Computed values

We ran PBEsol on P in place of Ru at the RuAl(110) / TiN(111) (Ti-terminated) coincidence interface (Γ = 1/1.64 atoms/nm², 13:21 interface supercell, twisted by 11.3°, TiN lattice strained 1.7% and -1.2%) (remark: the same calculation in r2SCAN missed its lab check; an idealized interface, with no sites tried inside the TiN; a lower, rearranged form isn't counted; the conductor would break within itself first) and found that its change in Griffith work of interfacial separation per solute atom (Rice-Wang, negative if embrittling), solute on the RuAl fracture surface is -1.22 eV.

When the gas-phase dissociation ScCp2⁺ → ScCp + Cp⁺ is calculated with ωB97M-V//ωB97X-D3(BJ) (remark: not checked against measurements), the dissociation energy at 0 K is 7.69 eV.

When Rh adatom on free-standing 1L 1H-MoSe2 with one top-face Se atom exchanged for O (binding site reached from above, in-plane periodic sheet, 81 atoms per cell excluding the adatom) is calculated with HSE06+rVV10 on r2SCAN+rVV10 geometries, the HOMO energy referenced to vacuum at the atom-bearing face is -5.13 eV and the lowest unoccupied molecular orbital (LUMO) energy with respect to the vacuum on the atom's side of the sheet is -3.81 eV.

We ran rev-vdW-DF2 on Ni on W's site in free-standing monolayer 2H-WS2 (remark: such values missed their lab check) and found that its (−/2−) double acceptor level above the valence band is 2.27 eV, its (−/2−) double acceptor level below the conduction band is -0.40 eV and its position of the -1/-2 defect transition level relative to E_vac is -3.66 eV.

When an Al vacancy in aluminum nitride (charge -1, spin 1, about Cs symmetry, nucleus: Al with 4 N at 1.87 to 1.90 Å, 1.87 Å from the atom with the most spin) is calculated with HSE06 (remark: the isotropic part lacks core polarization), the isotropic component of the aluminum-27 hyperfine interaction is -13.8 MHz and the axial part b of the aluminum-27 hyperfine interaction (A∥ = A_iso + 2b) is 0.49 MHz.

When a Zn atom (bonded to 5 O; 3.05 Å from the defect) at interstitial H (charge -1; as H on metal; nearest metals Zn at 1.6 Å, Zn at 1.9 Å, Zn at 2.8 Å, Zn at 3.0 Å and In at 3.1 Å) in amorphous multicomponent oxide with In, Ga and Zn cations in a mole ratio of 2:1:3 is calculated with HSE06 on r2SCAN geometries (remark: such values missed their lab check; a learned potential made the glass; the structure isn't a minimum in HSE06; usually not the lowest form at this charge; the sign means little, as η is near 1), the ⁶⁷Zn quadrupole coupling constant (C_Q) is 33.7 MHz.

We ran PBEsol on Ba2TiO4 (Ruddlesden-Popper) ((001) film at +2% biaxial strain, space group Cmcm, the ideal Ruddlesden-Popper cell's axes a ≤ b, single domain at 0 K and fixed strain) (remark: the same calculation in r2SCAN+rVV10 missed its lab check) and found that its large-signal out-of-plane permittivity over ±1 MV/cm is 19.3, its through-thickness polarization induced by a 1 MV/cm field is 1.62 μC cm⁻² and its ESD (1 MV/cm, field normal to film) is 0.81 J/cm³.

We ran r2SCAN with half a core hole on an O atom (neighbours Ga at 1.88 Å (which has 4 O), Zn at 1.94 Å (4 O), Zn at 2.14 Å (4 O), Zn at 2.20 Å (4 O)) in amorphous multicomponent oxide with In, Ga and Zn cations in a mole ratio of 2:1:1 (undefected host, quenched structure no. 4, broadening width 1 eV, energies corrected to reproduce the experimental peak in ZnO) (remark: such values missed their lab check; a learned potential made the glass) and found that its onset energy of the oxygen K-edge NEXAFS spectrum at the 0.25 Mb level is 532.04 eV, its O K-edge XAS centroid (528–548 eV) is 538.81 eV, its O K-edge XAS peak position (1st of 5 peaks) is 534.8 eV, its photon energy of O K-edge absorption peak 2 of 5 is 536.6 eV, its O K-edge XAS peak energy E_peak (3rd of 5) is 538.7 eV and its energy of the 4th of 5 peaks in the oxygen K-edge X-ray absorption spectrum is 542.8 eV.

When the band of the rock of GeH3 bonded to Si (mixed with the motion of the slab's own bonds; 2 modes per cell) at the reacting site after the step GeH4(g) → GeH3* + H* (at the two atoms of one dimer (bare Si and bare Si)) on clean Si0.75Ge0.25(001)-2×1 (2.4 nm² per periodic cell) is calculated with r2SCAN+rVV10 (remark: not checked against measurements; this method's intensities are noisy on Si and Ge, and weak ones by twofold or more; the product may have lower forms), the integrated IR absorption intensity per cell, polarised along the surface normal is 1.3 km/mol.

When gaseous SiH2⁺ (doublet, cation of: silylene) is calculated with ωB97X-D3(BJ), the ZPE is 0.334 eV.

When the gas-phase reaction GaMe2(iPr) → GaHMe2 + propene is calculated with ωB97M-V//PBE0-D3(BJ) (remark: this method missed its lab check), the Δ‡H at 298 K (one step) is 147.0 kJ mol⁻¹, the single-step Gibbs free energy barrier at 298 K and 1 bar is 154 kJ mol⁻¹, the single-step Gibbs free energy barrier at 500 K and 1 bar is 157 kJ mol⁻¹ and the single-step Gibbs free energy barrier at 700 K and 1 bar is 160 kJ mol⁻¹.

When a onefold-coordinated O dangling bond (one Si neighbour) near the interface of SiO2 on Si(001), model 3 (distance from interface 1 into the amorphous SiO2: 5.4 Å) is calculated with HISS (remark: one site in one model; shallow levels aren't counted), the stable charge state at the Si VBM is 0.00 e and the defect charge state with the Fermi level at the Si conduction band edge is -1 e.